Simulation summary

O adsorbed on monolayer Pt on Ir(111) after exposure to 30 L of O2 at 200 K
functional: BEEF-vdW (VASP)
adsorption energy of the last O atoms: -0.55 eV
mean O adsorption energy: -0.47 eV

O adsorbed on monolayer Mo on W(110) after exposure to 1000 L of O2 at 250 K
functional: r2SCAN (VASP)
adsorption energy of the last O atoms: -3.40 eV
mean O adsorption energy: -3.98 eV

oxygen on Ti(0001), after 100 L of O2 at 250 K
functional: the mean of r2SCAN and BEEF-vdW
remark: a bulk oxide is more stable
adsorption energy of the last O atoms: -4.48 eV
mean O adsorption energy: -5.47 eV

O adsorbed on monolayer Ru on Re(0001) after exposure to 3 L of O2 at 300 K
functional: the mean of r2SCAN and BEEF-vdW
remark: a saddle wasn't confirmed
adsorption energy of the last O atoms: -2.24 eV
mean O adsorption energy: -2.56 eV

O adsorbed on monolayer Rh on Pt(111) after exposure to 3 L of O2 at 350 K
functional: r2SCAN (VASP)
adsorption energy of the last O atoms: -2.71 eV
mean O adsorption energy: -2.69 eV

O/Ru(0001) (ε = +2%, 14 L O2 dosed at 400 K)
functional: BEEF-vdW (VASP, hop ceiling: 0.1)
adsorption energy of the last O atoms: -1.86 eV
mean O adsorption energy: -2.32 eV

O/Mo(110) (300 L O2 at 600 K)
functional: the mean of r2SCAN and BEEF-vdW
adsorption energy of the last O atoms: -3.22 eV
mean O adsorption energy: -3.78 eV

O/Co(0001) (3 L O2 at 300 K)
functional: the mean of r2SCAN and BEEF-vdW
remark: a bulk oxide is more stable
adsorption energy of the last O atoms: -2.20 eV
mean O adsorption energy: -2.50 eV